Computed values

Task: estimate the rev-vdW-DF2 result for an ordered monolayer of the phosphonic acid C6H6F9O3P (R-PO(OH)2 → RPO3H* + H*, R = 1H,1H,2H,2H-perfluorohexyl, H* on a surface anion) on unfunctionalized Cu$_2$O(111) (molecules packed at 3.23 per nm², 1 to a cell) (remark: not checked against measurements; a non-stoichiometric surface may be more stable; includes a rearrangement of the surface).
Answer: reaction energy per molecule (from the uncoated surface and the gas, negative if favourable) -2.64 eV and reaction energy per area (from the uncoated surface and the gas, negative if favourable) -8.5 eV/nm²

Task: estimate the optB88-vdW on rev-vdW-DF2 geometries result for an ordered monolayer of the thiol C6H6S (R-SH → RS* + ½ H2, R = phenyl) on bare Mo(110) (4.77 molecules per nm², 2 per cell) (remark: not checked against measurements).
Answer: reaction energy per molecule (from the uncoated surface and the gas, negative if favourable) -2.86 eV

Q: What does r²SCAN+rVV10 on rev-vdW-DF2 geometries give for an ordered monolayer of the thiol C2H6S (R-SH → RS* + ½ H2, R = ethyl) on clean silver (111) surface (molecules packed at 4.63 per nm², 1 to a cell) (remark: not checked against measurements; without the metal adatoms that real thiolates bind)?
A: The reaction energy per molecule (from the uncoated surface and the gas, negative if favourable) is -0.96 eV.

Task: estimate the optB88-vdW on rev-vdW-DF2 geometries result for an ordered monolayer of the carboxylic acid C9H18O2 (R-COOH → RCOO* + ½ H2, R = octyl) on clean tantalum (110) surface (molecules packed at 5.21 per nm², 2 to a cell) (remark: not checked against measurements; a carboxylate has bent over, and binds through its carbon too).
Answer: reaction energy per molecule (from the uncoated surface and the gas, negative if favourable) -3.77 eV

Q: What does rev-vdW-DF2 give for an ordered monolayer of the alkyne C12H5F17 (Si-H* + R-C≡CH → Si-CH=CHR*, R = 1H,1H,2H,2H-perfluorodecyl) on H–Si(100)-2×1 (two H per dimer, one on each Si) (molecules packed at 2.26 per nm², 2 to a cell) (remark: not checked against measurements)?
A: The reaction energy per molecule (from the uncoated surface and the gas, negative if favourable) is -2.71 eV and the reaction energy per area (from the uncoated surface and the gas, negative if favourable) is -6.1 eV/nm².

Q: What does r²SCAN+rVV10 on rev-vdW-DF2 geometries give for an ordered monolayer of the carboxylic acid C13H10O2 (R-COOH → RCOO* + ½ H2, R = biphenyl-4-yl) on bare TiN(100) (3.74 molecules per nm², 1 per cell) (remark: not checked against measurements)?
A: The reaction energy per molecule (from the uncoated surface and the gas, negative if favourable) is -3.14 eV and the work function of the uncoated surface is 2.79 eV.

Q: What does BEEF-vdW on rev-vdW-DF2 geometries give for an ordered monolayer of the amine C12H27N (R-NH2 → RNH2*, R = dodecyl) on bare m-HfO$_2$($\bar{1}$11) surface (molecules packed at 2.29 per nm², 1 to a cell) (remark: not checked against measurements)?
A: The reaction energy per molecule (from the uncoated surface and the gas, negative if favourable) is -1.82 eV.

Task: estimate the optB88-vdW on rev-vdW-DF2 geometries result for an ordered monolayer of the sulfonic acid C12H26O3S (R-SO3H → RSO3* + H*, R = dodecyl, H* on a surface anion) on bare m-WO$_3$(001) surface (molecules packed at 3.69 per nm², 2 to a cell) (remark: not checked against measurements; protons moved, so the layer isn't quite the equation's product).
Answer: reaction energy per molecule (from the uncoated surface and the gas, negative if favourable) -2.79 eV

Q: What does optB88-vdW on rev-vdW-DF2 geometries give for an ordered monolayer of the thiol C2H6S (R-SH → RS* + ½ H2, R = ethyl) on clean copper (100) surface (molecules packed at 5.26 per nm², 2 to a cell) (remark: not checked against measurements; without the metal adatoms that real thiolates bind)?
A: The reaction energy per molecule (from the uncoated surface and the gas, negative if favourable) is -1.51 eV.

Q: What does BEEF-vdW on rev-vdW-DF2 geometries give for an ordered monolayer of the sulfonic acid C4H10O3S (R-SO3H → RSO3* + ½ H2, R = butyl) on clean cobalt (0001) surface (molecules packed at 4.76 per nm², 1 to a cell) (remark: not checked against measurements)?
A: The reaction energy per molecule (from the uncoated surface and the gas, negative if favourable) is -1.11 eV and the work function of the uncoated surface is 5.14 eV.

Task: estimate the r²SCAN+rVV10 on rev-vdW-DF2 geometries result for an ordered monolayer of the thiol C6H6S (R-SH → RS* + H*, R = phenyl, H* on a surface anion) on adsorbate-free α-Al$_2$O$_3$(0001) (molecules packed at 5.11 per nm², 2 to a cell) (remark: not checked against measurements).
Answer: reaction energy per molecule (from the uncoated surface and the gas, negative if favourable) -1.61 eV

Q: What does rev-vdW-DF2 give for an ordered monolayer of the silanetriol C4H12O3Si (O-H* + R-Si(OH)3 → O-Si(OH)2R* + H2O, R = butyl) on α-SiO$_2$(0001) (quartz) bearing 9.7 geminal Si-OH groups per nm² (molecules packed at 4.87 per nm², 1 to a cell) (remark: not checked against measurements; the silanes aren't cross-linked; includes a rearrangement of the surface)?
A: The reaction energy per molecule (from the uncoated surface and the gas, negative if favourable) is -0.72 eV and the reaction energy per area (from the uncoated surface and the gas, negative if favourable) is -3.5 eV/nm².

Task: estimate the r²SCAN+rVV10 on rev-vdW-DF2 geometries result for an ordered monolayer of the thiol C4H10S (R-SH → RS* + H*, R = butyl, H* on a surface anion) on anatase-type TiO$_2$ with a clean exposed (101) plane (molecules packed at 3.45 per nm², 2 to a cell) (remark: not checked against measurements; protons moved, so the layer isn't quite the equation's product).
Answer: reaction energy per molecule (from the uncoated surface and the gas, negative if favourable) -1.13 eV

Q: What does rev-vdW-DF2 give for an ordered monolayer of the phosphonic acid C11H26NO3P (R-PO(OH)2 → RPO3H* + ½ H2, R = 11-aminoundecyl) on clean ruthenium (0001) surface (molecules packed at 3.97 per nm², 1 to a cell) (remark: not checked against measurements)?
A: The reaction energy per molecule (from the uncoated surface and the gas, negative if favourable) is -2.99 eV, the reaction energy per area (from the uncoated surface and the gas, negative if favourable) is -11.9 eV/nm² and the work function of the uncoated surface is 5.34 eV.

Q: What does r²SCAN+rVV10 on rev-vdW-DF2 geometries give for an ordered monolayer of the thiol C11H24S (R-SH → RS* + ½ H2, R = undecyl) on clean gold (111) surface (molecules packed at 3.92 per nm², 2 to a cell) (remark: not checked against measurements; without the metal adatoms that real thiolates bind; without the herringbone reconstruction)?
A: The reaction energy per molecule (from the uncoated surface and the gas, negative if favourable) is -1.52 eV.

Q: What does optB88-vdW on rev-vdW-DF2 geometries give for an ordered monolayer of the phosphonic acid C12H11O3P (R-PO(OH)2 → RPO3H* + ½ H2, R = biphenyl-4-yl) on clean tungsten (110) surface (molecules packed at 4.72 per nm², 2 to a cell) (remark: not checked against measurements)?
A: The reaction energy per molecule (from the uncoated surface and the gas, negative if favourable) is -3.95 eV.

Task: estimate the r²SCAN+rVV10 on rev-vdW-DF2 geometries result for an ordered monolayer of the thiol C18H38S (R-SH → RS* + H*, R = octadecyl, H* on a surface anion) on unfunctionalized AlN(10$\bar{1}$0) (molecules packed at 4.32 per nm², 2 to a cell) (remark: not checked against measurements).
Answer: reaction energy per molecule (from the uncoated surface and the gas, negative if favourable) -4.58 eV

Q: What does optB88-vdW on rev-vdW-DF2 geometries give for an ordered monolayer of the silanetriol C11H26O3Si (O-H* + R-Si(OH)3 → O-Si(OH)2R* + H2O, R = undecyl) on β-Si$_3$N$_4$(0001) terminated with 6.0 OH nm⁻² and 6.0 NH nm⁻² (molecules packed at 2 per nm², 1 to a cell) (remark: not checked against measurements; the silanes aren't cross-linked)?
A: The reaction energy per molecule (from the uncoated surface and the gas, negative if favourable) is -1.91 eV.

Q: What does r²SCAN+rVV10 on rev-vdW-DF2 geometries give for an ordered monolayer of the carboxylic acid C5H10O2 (R-COOH → RCOO* + H*, R = butyl, H* on a surface anion) on bare m-ZrO$_2$($\bar{1}$11) surface (molecules packed at 2.25 per nm², 1 to a cell) (remark: not checked against measurements)?
A: The reaction energy per molecule (from the uncoated surface and the gas, negative if favourable) is -2.97 eV.

Task: estimate the r²SCAN+rVV10 on rev-vdW-DF2 geometries result for an ordered monolayer of the phosphonic acid C8H19O3P (R-PO(OH)2 → RPO3H* + ½ H2, R = octyl) on clean iridium (111) surface (molecules packed at 4.49 per nm², 2 to a cell) (remark: not checked against measurements; a thicker slab probably binds a little more strongly).
Answer: reaction energy per molecule (from the uncoated surface and the gas, negative if favourable) -2.08 eV